Task: estimate the SevenNet-0 (machine-learned potential) result for Zn₃Sc₂Os (No. 123).
Answer: Voigt–Reuss–Hill shear modulus 26.36 GPa, Young's modulus (Voigt–Reuss–Hill average) 72.61 GPa, elastic tensor component C11 125.4 GPa, elastic tensor component C12 82.47 GPa, elastic tensor component C13 86.42 GPa and elastic tensor component C33 128.1 GPa

Task: estimate the SevenNet-0 (machine-learned potential) result for Ta₅TiCN₅ (No. 156).
Answer: Voigt–Reuss–Hill shear modulus 133.1 GPa, Young's modulus (Voigt–Reuss–Hill average) 348.4 GPa, elastic tensor component C11 469.8 GPa, elastic tensor component C12 200.5 GPa, elastic tensor component C13 186.6 GPa and elastic tensor component C33 686.7 GPa

Q: What does PET-OMat-S (machine-learned potential) give for LuNi₄Ga (No. 216)?
A: The Voigt–Reuss–Hill shear modulus is 50.99 GPa, the Young's modulus (Voigt–Reuss–Hill average) is 136.8 GPa, the elastic tensor component C11 is 196.6 GPa, the elastic tensor component C12 is 118.1 GPa, the elastic tensor component C44 is 60.77 GPa and the VRH Poisson's ratio is 0.342.

Q: What does PBEsol give for In₃Ga₂AsSb₄ (No. 160)?
A: The Voigt–Reuss–Hill shear modulus is 23.54 GPa, the Young's modulus (Voigt–Reuss–Hill average) is 60.61 GPa, the elastic tensor component C11 is 81.57 GPa, the elastic tensor component C12 is 32.36 GPa, the elastic tensor component C13 is 27.36 GPa and the elastic tensor component C33 is 90.87 GPa.

Task: estimate the PET-OMAD-S (machine-learned potential) result for BiCuO₂ (No. 194).
Answer: Voigt–Reuss–Hill shear modulus 18.77 GPa, Young's modulus (Voigt–Reuss–Hill average) 53.09 GPa, elastic tensor component C11 127.3 GPa, elastic tensor component C12 68.96 GPa, elastic tensor component C13 92.28 GPa and elastic tensor component C33 218.6 GPa

Task: estimate the PBEsol result for BaSr2Ca2O5 (C2/m).
Answer: Voigt–Reuss–Hill shear modulus 56.41 GPa, Young's modulus (Voigt–Reuss–Hill average) 141.0 GPa, Γ-point frequency of the computational cell's topmost phonon branch 439.7 cm^-1, enthalpy of mixing ΔH_mix from the C2/m end members BaSr₄O₅ and BaCa₄O₅ 13.70 meV per atom, VRH Poisson's ratio 0.250 and longitudinal wave velocity of the polycrystalline aggregate 5.918 km s⁻¹

Q: What does PET-OMat-S (machine-learned potential) give for V4CN3 (Cmm2)?
A: The Voigt–Reuss–Hill shear modulus is 247.5 GPa, the Young's modulus (Voigt–Reuss–Hill average) is 593.6 GPa, the VRH Poisson's ratio is 0.199, the longitudinal wave velocity of the polycrystalline aggregate is 10.38 km s⁻¹, the vt (polycrystal) is 6.359 km s⁻¹ and the elastic-constant Debye temperature TD is 1014 K.

Task: estimate the LDA result for Bi4P2Se3 (P-3m1).
Answer: Voigt–Reuss–Hill shear modulus 37.13 GPa, Young's modulus (Voigt–Reuss–Hill average) 90.94 GPa, elastic tensor component C11 119.5 GPa, elastic tensor component C12 29.90 GPa and elastic tensor component C13 34.28 GPa

Q: What does PET-MAD-S 1.6 (machine-learned potential) give for Ca₂BiBr (No. 166)?
A: The Voigt–Reuss–Hill shear modulus is 15.89 GPa, the Young's modulus (Voigt–Reuss–Hill average) is 40.09 GPa, the elastic tensor component C11 is 51.53 GPa, the elastic tensor component C12 is 22.07 GPa, the elastic tensor component C13 is 15.15 GPa and the elastic tensor component C33 is 45.98 GPa.

Q: What does PET-MAD-S 1.6 (machine-learned potential) give for BAl₂P₂Sb (No. 156)?
A: The Voigt–Reuss–Hill shear modulus is 52.52 GPa, the Young's modulus (Voigt–Reuss–Hill average) is 130.3 GPa, the elastic tensor component C11 is 162.1 GPa, the elastic tensor component C12 is 46.70 GPa, the elastic tensor component C13 is 37.16 GPa and the elastic tensor component C33 is 187.3 GPa.

Q: What does PET-OMat-S+D3(BJ) (machine-learned potential) give for CdHg₃Zn₄S₈ (No. 156)?
A: The Voigt–Reuss–Hill shear modulus is 21.71 GPa, the Young's modulus (Voigt–Reuss–Hill average) is 58.49 GPa, the elastic tensor component C11 is 88.57 GPa, the elastic tensor component C12 is 49.39 GPa, the elastic tensor component C13 is 45.29 GPa and the elastic tensor component C33 is 120.1 GPa.

Q: What does PBEsol give for K₃BO₃ (No. 176)?
A: The Voigt–Reuss–Hill shear modulus is 8.01 GPa, the Young's modulus (Voigt–Reuss–Hill average) is 21.26 GPa, the elastic tensor component C11 is 32.46 GPa, the elastic tensor component C12 is 19.24 GPa and the elastic tensor component C13 is 11.13 GPa.

Q: What does EAM (force field) give for PtAl₅ (No. 164) (remark: doubtful: it relaxed to a cell whose proportions differ from the given one's by over 8%)?
A: The Voigt–Reuss–Hill shear modulus is 36.12 GPa, the Young's modulus (Voigt–Reuss–Hill average) is 95.97 GPa, the elastic tensor component C11 is 172.2 GPa, the elastic tensor component C12 is 86.62 GPa, the elastic tensor component C13 is 65.01 GPa and the elastic tensor component C33 is 102.1 GPa.

Q: What does EAM (force field) give for Fe₇Ni (No. 166)?
A: The Voigt–Reuss–Hill shear modulus is 72.88 GPa, the Young's modulus (Voigt–Reuss–Hill average) is 190.5 GPa, the elastic tensor component C11 is 291.3 GPa, the elastic tensor component C12 is 114.5 GPa, the elastic tensor component C13 is 88.07 GPa and the elastic tensor component C33 is 317.4 GPa.

Task: estimate the PET-OMat-S (machine-learned potential) result for AgCd₂AlO₄ (No. 121).
Answer: Voigt–Reuss–Hill shear modulus 23.00 GPa, Young's modulus (Voigt–Reuss–Hill average) 64.06 GPa, elastic tensor component C11 127.4 GPa, elastic tensor component C12 97.34 GPa, elastic tensor component C13 88.88 GPa and elastic tensor component C33 104.1 GPa

Task: estimate the PBEsol result for Hg₅SSe₄ (No. 119).
Answer: Voigt–Reuss–Hill shear modulus 14.35 GPa, Young's modulus (Voigt–Reuss–Hill average) 39.48 GPa, elastic tensor component C11 78.94 GPa, elastic tensor component C12 33.53 GPa, elastic tensor component C13 47.77 GPa and elastic tensor component C33 61.59 GPa